DFT results

Calculations on NaCl-type SnSe with DFT-PBEsol yield a speed of sound (longitudinal, polycrystalline) of 3.990 km/s, an aggregate shear-wave velocity VS of 2.280 km/s and a Debye temperature derived from elastic moduli of 253.6 K. Experiment gives SnSe (Pnma) a transverse speed of sound of 1250 m/s (ultrasonic pulse echo). Experiment gives SnSe (orthorhombic distorted rock salt, Pnma) a Debye temperature of 188 K (300 K). Experiment gives SnSe (α, Pnma) a longitudinal speed of sound of 2717 m/s.
With DFT-PBE, we obtain for monteponite (CdO) a speed of sound (longitudinal, polycrystalline) of 4.869 km/s, an aggregate shear-wave velocity VS of 2.359 km/s and a Debye temperature derived from elastic moduli of 330.1 K. Experiment gives it a Debye temperature of 255 K (NaCl structure, diffraction, divalent-ion scattering factors, X-ray Debye-Waller factors).
Calculations on In₄As₃N in P4̄3m with PET-OMAD-S (machine-learned potential) yield a speed of sound (longitudinal, polycrystalline) of 4.240 km/s, an aggregate shear-wave velocity VS of 2.229 km/s and a Debye temperature derived from elastic moduli of 255.3 K.
With PET-OMAD-S (machine-learned potential), we obtain for rock salt SrTe a speed of sound (longitudinal, polycrystalline) of 3.469 km/s, an aggregate shear-wave velocity VS of 2.028 km/s and a Debye temperature derived from elastic moduli of 202.6 K.
Calculations on Na2In2SeS3 in Cm with DFT-PBEsol yield a speed of sound (longitudinal, polycrystalline) of 4.477 km/s, an aggregate shear-wave velocity VS of 2.585 km/s and a Debye temperature derived from elastic moduli of 307.4 K.
With DFT-PBEsol, we obtain for SrMg2N2 in P-3m1 (+1.6% biaxial strain in the (0001) plane) a speed of sound (longitudinal, polycrystalline) of 7.008 km/s, an aggregate shear-wave velocity VS of 4.349 km/s and a Debye temperature derived from elastic moduli of 584.7 K.
With DFT-PBEsol, we obtain for antifluorite Na₂S in Fm3̄m ((110) in-plane biaxial strain of +3%) a speed of sound (longitudinal, polycrystalline) of 5.126 km/s, an aggregate shear-wave velocity VS of 3.083 km/s and a Debye temperature derived from elastic moduli of 353.0 K.
With DFT-PBEsol, we obtain for B2PSb in R3m (-3% uniaxial strain along [0001]) a speed of sound (longitudinal, polycrystalline) of 7.567 km/s, an aggregate shear-wave velocity VS of 4.700 km/s and a Debye temperature derived from elastic moduli of 635.5 K.